Simulation summary

Q: What does GGA-PBEsol give for Zn3RhGa2 (Immm)?
A: The lowest optical phonon at the zone centre (negative if imaginary) is 45.64 cm⁻¹.

Task: estimate the GGA-PBEsol result for SnCaN₂ (I4̄2d, No. 122).
Answer: lowest optical phonon at the zone centre (negative if imaginary) 153.9 cm⁻¹

Task: estimate the HSE result for Ca2AuMg (P4/mmm).
Answer: lowest optical phonon at the zone centre (negative if imaginary) 30.46 cm⁻¹

Q: What does r²SCAN give for Ca4PCl5 (C2/m)?
A: The lowest optical phonon at the zone centre (negative if imaginary) is 59.73 cm⁻¹, the mean electronic relative permittivity is 3.309 and the long-wavelength refractive index (mean over directions) is 1.819.